Simulation summary

* V5Se8 (C2/m), neutral Se-on-V antisite (site 2 of 3), 26-atom cell, Se-rich: GGA-PBEsol (remark: doubtful) defect formation energy 1.51 eV
* delafossite LaCuO2 (R-3m), Ta substituting for La, 1 in 8: GGA-PBEsol calculated widest gap near the Fermi level 1.650 eV, calculated gap between filled and empty levels 0.000 eV